Computed values

Q: What does SOGGA11 give for Ni2MnP (P4/mmm)?
A: The density of states N(E) averaged over approximately EF ± 0.4 eV is 0.755 states/eV per atom and the highest spin magnetic moment among all atomic sites is 2.738 μB.

Task: estimate the SCAN+rVV10 result for Co6USc3Ge2 (P3m1) ((0001) in-plane biaxial strain of +3%, no out-of-plane cell relaxation).
Answer: density of states N(E) averaged over approximately EF ± 0.4 eV 0.957 states/eV per atom

Q: What does DFT (LDA) give for Al6Fe5Mn (P4/mmm) ([110]–[001] shear strain: +2.25%)?
A: The density of states N(E) averaged over approximately EF ± 0.4 eV is 1.180 states/eV per atom, the degree of spin polarisation around EF is -46.01 % and the highest spin magnetic moment among all atomic sites is 1.989 μB.

Task: estimate the MVS result for Ta2MoPd9 (P4/mmm).
Answer: density of states N(E) averaged over approximately EF ± 0.4 eV 0.636 states/eV per atom, degree of spin polarisation around EF 38.78 % and highest spin magnetic moment among all atomic sites 2.836 μB

Task: estimate the hybrid DFT (HSE06) result for ordered In0.5Ga0.5Se (P4/mmm).
Answer: density of states N(E) averaged over approximately EF ± 0.4 eV 0.329 states/eV per atom

Task: estimate the DFT (PBEsol) result for Sr2W3O8 (C2/m) (-1.2% biaxial strain in the (010) plane).
Answer: density of states N(E) averaged over approximately EF ± 0.4 eV 0.130 states/eV per atom, E_strained − E_unstrained 3.764 meV atom⁻¹ and mean in-plane stress (negative in compression) -3.641 GPa

Task: estimate the DFT (r2SCAN) result for Sn4Zn2S3Se3 (C2/m).
Answer: density of states N(E) averaged over approximately EF ± 0.4 eV 0.088 states/eV per atom

Q: What does DFT (PBEsol) give for VRu5ZrN7 (R3m)?
A: The density of states N(E) averaged over approximately EF ± 0.4 eV is 0.590 states/eV per atom, the degree of spin polarisation around EF is 13.83 % and the highest spin magnetic moment among all atomic sites is 0.607 μB.

Task: estimate the DFT (PBEsol) result for VNiO4 (Imma) ((001) biaxial strain, ε = +1.2%).
Answer: density of states N(E) averaged over approximately EF ± 0.4 eV 0.523 states/eV per atom, degree of spin polarisation around EF 2.57 % and highest spin magnetic moment among all atomic sites 0.042 μB

Q: What does rev-vdW-DF2 give for ZnS2C2Se6F6 (R-3) (P = 4 GPa)?
A: The density of states N(E) averaged over approximately EF ± 0.4 eV is 0.161 states/eV per atom.

Q: What does DFT (r2SCAN) give for ordered Hf1.5Ti0.5BiAs (P-3m1) (P-3m1 chemical order, 0% hetero-pairs)?
A: The density of states N(E) averaged over approximately EF ± 0.4 eV is 0.348 states/eV per atom and the energy difference ΔE with respect to the P3m1 ordered configuration is 3.530 meV atom⁻¹.

Task: estimate the DFT (LDA) result for TaHfSe4 (P-3m1).
Answer: density of states N(E) averaged over approximately EF ± 0.4 eV 0.366 states/eV per atom

Q: What does DFT (PBEsol) give for MgSiB4 (Pmmm)?
A: The density of states N(E) averaged over approximately EF ± 0.4 eV is 0.170 states/eV per atom and the energy difference ΔE with respect to the P6/mmm ordered configuration is 1.898 meV atom⁻¹.

Task: estimate the DFT (PBEsol) result for Al7Co2Mn2 (C2/m) ((001) biaxial strain, ε = +1%) (remark: doubtful: this method may have relaxed the cell to another structure than the given one).
Answer: density of states N(E) averaged over approximately EF ± 0.4 eV 0.681 states/eV per atom, degree of spin polarisation around EF -2.67 % and highest spin magnetic moment among all atomic sites 0.100 μB

Q: What does BEEF-vdW give for SnIn2FeO6 (R-3) (moments aligned ferromagnetically)?
A: The density of states N(E) averaged over approximately EF ± 0.4 eV is 0.327 states/eV per atom, the degree of spin polarisation around EF is -90.97 % and the highest spin magnetic moment among all atomic sites is 3.698 μB.

Q: What does DFT (PBEsol) give for CoNi5S8 (F-43m) (+2.4% uniaxial strain along [110], other dimensions held)?
A: The density of states N(E) averaged over approximately EF ± 0.4 eV is 0.594 states/eV per atom, the E_strained − E_unstrained is 4.934 meV atom⁻¹ and the σ_uniaxial (tensile > 0) is 4.736 GPa.

Q: What does HLE17 give for Ir2Bi2O7 (Fd-3m)?
A: The density of states N(E) averaged over approximately EF ± 0.4 eV is 0.371 states/eV per atom.

Task: estimate the DFT (PBEsol) result for Mo2V2TaSi10 (I4/mmm).
Answer: density of states N(E) averaged over approximately EF ± 0.4 eV 0.290 states/eV per atom

Q: What does OFR2 give for TaTe2 (Pa-3)?
A: The density of states N(E) averaged over approximately EF ± 0.4 eV is 1.214 states/eV per atom.

Q: What does PBEsol+U give for AuGdMg2 (I4/mmm)?
A: The density of states N(E) averaged over approximately EF ± 0.4 eV is 0.367 states/eV per atom and the highest spin magnetic moment among all atomic sites is 7.290 μB.

Task: estimate the hybrid DFT (HSE06) result for Pd18Re2MgLi3 (I4mm).
Answer: density of states N(E) averaged over approximately EF ± 0.4 eV 0.677 states/eV per atom

Q: What does HSE12 give for Fe14AlGe (Cmmm)?
A: The density of states N(E) averaged over approximately EF ± 0.4 eV is 0.279 states/eV per atom, the degree of spin polarisation around EF is -35.65 % and the highest spin magnetic moment among all atomic sites is 3.014 μB.

Q: What does OFR2 give for ordered Ag2In0.5Ga0.5 (Cmcm)?
A: The density of states N(E) averaged over approximately EF ± 0.4 eV is 0.242 states/eV per atom.

Task: estimate the revTPSS result for Zr3Sc3Rh4In6 (Amm2).
Answer: density of states N(E) averaged over approximately EF ± 0.4 eV 0.593 states/eV per atom